{"compound": "V5MoRu2C2N2", "space_group": "C2", "method": "MVS", "theoretical band gap [eV]": 0.00}
{"compound": "orthorhombic zirconium chromium nitride (Zr2CrN3)", "space_group": "Immm, orthorhombic", "method": "r²SCAN", "theoretical band gap [eV]": 0.00}
{"compound": "tetragonal SrCaAl4Po8", "space_group": "P422, tetragonal", "method": "HSE06", "theoretical band gap [eV]": 1.36}
{"compound": "orthorhombic intermetallic Cr3Pt2Au3", "space_group": "Cmmm, orthorhombic", "method": "HSE06", "remark": "not the ground state", "theoretical band gap [eV]": 0.00}